Within r²SCAN+U, CeSBr3 [No. 12] is found to have a Fermi-level DOS projected onto Ce 5d orbitals (per eV per Ce atom) of 0.021, a Fermi-level DOS projected onto Ce 4f orbitals (per eV per Ce atom) of 3.44, a Fermi-level DOS projected onto S 3p orbitals (per eV per S atom) of 0.31 and a Fermi-level DOS projected onto Br 4p orbitals (per eV per Br atom) of 0.13.
Within DFT-r2SCAN, La6PtAg intermetallic [No. 139] is found to have a Fermi-level DOS projected onto La 5d orbitals (per eV per La atom) of 1.00, a Fermi-level DOS projected onto La 4f orbitals (per eV per La atom) of 0.12, a Fermi-level DOS projected onto Pt 5d orbitals (per eV per Pt atom) of 0.26 and a Fermi-level DOS projected onto Ag 4d orbitals (per eV per Ag atom) of 0.067.
Within DFT-r2SCAN, SrAgGa2Sn [Imm2] is found to have a Fermi-level DOS projected onto Sr 4d orbitals (per eV per Sr atom) of 0.23, a Fermi-level DOS projected onto Ag 4d orbitals (per eV per Ag atom) of 0.049, a Fermi-level DOS projected onto Ga 4s orbitals (per eV per Ga atom) of 0.048, a Fermi-level DOS projected onto Ga 4p orbitals (per eV per Ga atom) of 0.19, a Fermi-level DOS projected onto Sn 5s orbitals (per eV per Sn atom) of 0.022 and a Fermi-level DOS projected onto Sn 5p orbitals (per eV per Sn atom) of 0.29.
VMnRuRh intermetallic [No. 216] was studied in DFT-r2SCAN, where its Fermi-level DOS projected onto V 3d orbitals (per eV per V atom) equals 0.35, its Fermi-level DOS projected onto Mn 3d orbitals (per eV per Mn atom) equals 0.11, its Fermi-level DOS projected onto Ru 4d orbitals (per eV per Ru atom) equals 0.20 and its Fermi-level DOS projected onto Rh 4d orbitals (per eV per Rh atom) equals 0.16.
Pt2Zn13 intermetallic [No. 2] was studied in DFT-r2SCAN, where its Fermi-level DOS projected onto Pt 5d orbitals (per eV per Pt atom) equals 0.15 and its Fermi-level DOS projected onto Zn 3d orbitals (per eV per Zn atom) equals 0.005.
NiRh9Pt2 intermetallic [No. 123] was studied in DFT-r2SCAN, where its Fermi-level DOS projected onto Ni 3d orbitals (per eV per Ni atom) equals 0.75, its Fermi-level DOS projected onto Rh 4d orbitals (per eV per Rh atom) equals 1.26 and its Fermi-level DOS projected onto Pt 5d orbitals (per eV per Pt atom) equals 0.92.
Within DFT-r2SCAN, Sc5CoBi2 [Pbam] is found to have a Fermi-level DOS projected onto Sc 3d orbitals (per eV per Sc atom) of 0.54, a Fermi-level DOS projected onto Co 3d orbitals (per eV per Co atom) of 0.15, a Fermi-level DOS projected onto Bi 6s orbitals (per eV per Bi atom) of 0.008 and a Fermi-level DOS projected onto Bi 6p orbitals (per eV per Bi atom) of 0.059.
Cu2Si2AsP3 [C2] was studied in DFT-r2SCAN, where its Fermi-level DOS projected onto Cu 3d orbitals (per eV per Cu atom) equals 0.42, its Fermi-level DOS projected onto Si 3p orbitals (per eV per Si atom) equals 0.12, its Fermi-level DOS projected onto As 4s orbitals (per eV per As atom) equals 0.040, its Fermi-level DOS projected onto As 4p orbitals (per eV per As atom) equals 0.81 and its Fermi-level DOS projected onto P 3p orbitals (per eV per P atom) equals 0.62.
Within DFT-r2SCAN, NiRhPdPt intermetallic [No. 119] is found to have a Fermi-level DOS projected onto Ni 3d orbitals (per eV per Ni atom) of 1.40, a Fermi-level DOS projected onto Rh 4d orbitals (per eV per Rh atom) of 0.81, a Fermi-level DOS projected onto Pd 4d orbitals (per eV per Pd atom) of 0.63 and a Fermi-level DOS projected onto Pt 5d orbitals (per eV per Pt atom) of 0.63.
La2Rh3Al9 [Cmcm] was studied in DFT-r2SCAN, where its Fermi-level DOS projected onto La 5d orbitals (per eV per La atom) equals 0.73, its Fermi-level DOS projected onto La 4f orbitals (per eV per La atom) equals 0.064, its Fermi-level DOS projected onto Rh 4d orbitals (per eV per Rh atom) equals 0.32 and its Fermi-level DOS projected onto Al 3p orbitals (per eV per Al atom) equals 0.27.
Within DFT-r2SCAN, Pd3Au4Zn4 intermetallic [No. 71] is found to have a Fermi-level DOS projected onto Pd 4d orbitals (per eV per Pd atom) of 0.18, a Fermi-level DOS projected onto Au 5d orbitals (per eV per Au atom) of 0.069 and a Fermi-level DOS projected onto Zn 3d orbitals (per eV per Zn atom) of 0.007.
Within DFT-r2SCAN, Sr3Mg4Pt4 intermetallic [No. 71] is found to have a Fermi-level DOS projected onto Sr 4d orbitals (per eV per Sr atom) of 0.36 and a Fermi-level DOS projected onto Pt 5d orbitals (per eV per Pt atom) of 0.13.
Within DFT-r2SCAN, MnNi2CuN (manganese nickel copper nitride) [No. 123] is found to have a Fermi-level DOS projected onto Mn 3d orbitals (per eV per Mn atom) of 0.14, a Fermi-level DOS projected onto Ni 3d orbitals (per eV per Ni atom) of 0.60, a Fermi-level DOS projected onto Cu 3d orbitals (per eV per Cu atom) of 0.054 and a Fermi-level DOS projected onto N 2p orbitals (per eV per N atom) of 0.15.
Within DFT-r2SCAN, SrIrGa2 [Pmmn] is found to have a Fermi-level DOS projected onto Sr 4d orbitals (per eV per Sr atom) of 0.53, a Fermi-level DOS projected onto Ir 5d orbitals (per eV per Ir atom) of 0.42, a Fermi-level DOS projected onto Ga 4s orbitals (per eV per Ga atom) of 0.034 and a Fermi-level DOS projected onto Ga 4p orbitals (per eV per Ga atom) of 0.38.
Within DFT-r2SCAN, BaPtAu11 intermetallic [No. 12] is found to have a Fermi-level DOS projected onto Ba 5d orbitals (per eV per Ba atom) of 0.28, a Fermi-level DOS projected onto Pt 5d orbitals (per eV per Pt atom) of 0.41 and a Fermi-level DOS projected onto Au 5d orbitals (per eV per Au atom) of 0.081.
Sr8RhAgAu2 intermetallic [No. 10] was studied in DFT-r2SCAN, where its Fermi-level DOS projected onto Sr 4d orbitals (per eV per Sr atom) equals 0.52, its Fermi-level DOS projected onto Rh 4d orbitals (per eV per Rh atom) equals 0.14, its Fermi-level DOS projected onto Ag 4d orbitals (per eV per Ag atom) equals 0.011 and its Fermi-level DOS projected onto Au 5d orbitals (per eV per Au atom) equals 0.020.
Within DFT-r2SCAN, Ca2Au3Ge2 (calcium gold germanide) [No. 12] is found to have a Fermi-level DOS projected onto Ca 3d orbitals (per eV per Ca atom) of 0.27, a Fermi-level DOS projected onto Au 5d orbitals (per eV per Au atom) of 0.088, a Fermi-level DOS projected onto Ge 4s orbitals (per eV per Ge atom) of 0.044 and a Fermi-level DOS projected onto Ge 4p orbitals (per eV per Ge atom) of 0.40.
Mg2ZrRh4Sn intermetallic [No. 123] was studied in DFT-r2SCAN, where its Fermi-level DOS projected onto Zr 4d orbitals (per eV per Zr atom) equals 0.26, its Fermi-level DOS projected onto Rh 4d orbitals (per eV per Rh atom) equals 0.28, its Fermi-level DOS projected onto Sn 5s orbitals (per eV per Sn atom) equals 0.023 and its Fermi-level DOS projected onto Sn 5p orbitals (per eV per Sn atom) equals 0.28.
Ti4Ir5In intermetallic [No. 123] was studied in DFT-r2SCAN, where its Fermi-level DOS projected onto Ti 3d orbitals (per eV per Ti atom) equals 1.26, its Fermi-level DOS projected onto Ir 5d orbitals (per eV per Ir atom) equals 0.75, its Fermi-level DOS projected onto In 5s orbitals (per eV per In atom) equals 0.14 and its Fermi-level DOS projected onto In 5p orbitals (per eV per In atom) equals 0.23.
Ba2PdBi5 intermetallic [No. 107] was studied in r²SCAN+rVV10, where its Fermi-level DOS projected onto Ba 5d orbitals (per eV per Ba atom) equals 0.26, its Fermi-level DOS projected onto Pd 4d orbitals (per eV per Pd atom) equals 0.17, its Fermi-level DOS projected onto Bi 6s orbitals (per eV per Bi atom) equals 0.030 and its Fermi-level DOS projected onto Bi 6p orbitals (per eV per Bi atom) equals 0.44.
Y6AgIn intermetallic [No. 139] was studied in DFT-r2SCAN, where its Fermi-level DOS projected onto Y 4d orbitals (per eV per Y atom) equals 0.52, its Fermi-level DOS projected onto Ag 4d orbitals (per eV per Ag atom) equals 0.041, its Fermi-level DOS projected onto In 5s orbitals (per eV per In atom) equals 0.006 and its Fermi-level DOS projected onto In 5p orbitals (per eV per In atom) equals 0.53.
Y2Cu2Zn15 [R-3m] was studied in DFT-r2SCAN, where its Fermi-level DOS projected onto Y 4d orbitals (per eV per Y atom) equals 1.10, its Fermi-level DOS projected onto Cu 3d orbitals (per eV per Cu atom) equals 0.081 and its Fermi-level DOS projected onto Zn 3d orbitals (per eV per Zn atom) equals 0.009.
Within DFT-r2SCAN, In5Ga2Sn intermetallic [No. 2] is found to have a Fermi-level DOS projected onto In 5s orbitals (per eV per In atom) of 0.097, a Fermi-level DOS projected onto In 5p orbitals (per eV per In atom) of 0.28, a Fermi-level DOS projected onto Ga 4s orbitals (per eV per Ga atom) of 0.078, a Fermi-level DOS projected onto Ga 4p orbitals (per eV per Ga atom) of 0.31, a Fermi-level DOS projected onto Sn 5s orbitals (per eV per Sn atom) of 0.062 and a Fermi-level DOS projected onto Sn 5p orbitals (per eV per Sn atom) of 0.49.
CoNiPt2 [P4/mmm] was studied in DFT-r2SCAN, where its Fermi-level DOS projected onto Co 3d orbitals (per eV per Co atom) equals 0.82, its Fermi-level DOS projected onto Ni 3d orbitals (per eV per Ni atom) equals 0.86 and its Fermi-level DOS projected onto Pt 5d orbitals (per eV per Pt atom) equals 0.43.
Within DFT-r2SCAN, SrCaAg4In2 [R-3m] is found to have a Fermi-level DOS projected onto Sr 4d orbitals (per eV per Sr atom) of 0.48, a Fermi-level DOS projected onto Ca 3d orbitals (per eV per Ca atom) of 0.38, a Fermi-level DOS projected onto Ag 4d orbitals (per eV per Ag atom) of 0.051, a Fermi-level DOS projected onto In 5s orbitals (per eV per In atom) of 0.042 and a Fermi-level DOS projected onto In 5p orbitals (per eV per In atom) of 0.76.
Eu2MgVO6 (europium magnesium vanadium oxide) [No. 12] was studied in DFT-r2SCAN, where its Fermi-level DOS projected onto Eu 5d orbitals (per eV per Eu atom) equals 0.042, its Fermi-level DOS projected onto Eu 4f orbitals (per eV per Eu atom) equals 4.29, its Fermi-level DOS projected onto V 3d orbitals (per eV per V atom) equals 0.29 and its Fermi-level DOS projected onto O 2p orbitals (per eV per O atom) equals 0.065.
Hf2GaAs3 (hafnium gallium arsenide) [No. 115] was studied in DFT-r2SCAN, where its Fermi-level DOS projected onto Hf 5d orbitals (per eV per Hf atom) equals 0.34, its Fermi-level DOS projected onto Ga 4s orbitals (per eV per Ga atom) equals 0.051, its Fermi-level DOS projected onto Ga 4p orbitals (per eV per Ga atom) equals 0.25, its Fermi-level DOS projected onto As 4s orbitals (per eV per As atom) equals 0.014 and its Fermi-level DOS projected onto As 4p orbitals (per eV per As atom) equals 0.20.
ReGa5 intermetallic [No. 64] was studied in DFT-r2SCAN, where its Fermi-level DOS projected onto Re 5d orbitals (per eV per Re atom) equals 0.26, its Fermi-level DOS projected onto Ga 4s orbitals (per eV per Ga atom) equals 0.030 and its Fermi-level DOS projected onto Ga 4p orbitals (per eV per Ga atom) equals 0.17.
Within DFT-r2SCAN, Au5Zn3 [P4/mmm] is found to have a Fermi-level DOS projected onto Au 5d orbitals (per eV per Au atom) of 0.057 and a Fermi-level DOS projected onto Zn 3d orbitals (per eV per Zn atom) of 0.006.
YbFe4Ge2 (ytterbium iron germanide) [No. 136] was studied in DFT-r2SCAN, where its Fermi-level DOS projected onto Yb 5d orbitals (per eV per Yb atom) equals 0.38, its Fermi-level DOS projected onto Yb 4f orbitals (per eV per Yb atom) equals 1.52, its Fermi-level DOS projected onto Fe 3d orbitals (per eV per Fe atom) equals 0.55, its Fermi-level DOS projected onto Ge 4s orbitals (per eV per Ge atom) equals 0.024 and its Fermi-level DOS projected onto Ge 4p orbitals (per eV per Ge atom) equals 0.27.
Within r²SCAN+rVV10, Hg3UF6 (mercury uranium fluoride) [No. 162] is found to have a Fermi-level DOS projected onto Hg 5d orbitals (per eV per Hg atom) of 0.011, a Fermi-level DOS projected onto U 6d orbitals (per eV per U atom) of 0.008, a Fermi-level DOS projected onto U 5f orbitals (per eV per U atom) of 0.021 and a Fermi-level DOS projected onto F 2p orbitals (per eV per F atom) of 0.003.
Within DFT-r2SCAN, RhTi3Se6 (rhodium titanium selenide) [No. 148] is found to have a Fermi-level DOS projected onto Rh 4d orbitals (per eV per Rh atom) of 1.12, a Fermi-level DOS projected onto Ti 3d orbitals (per eV per Ti atom) of 1.06 and a Fermi-level DOS projected onto Se 4p orbitals (per eV per Se atom) of 0.19.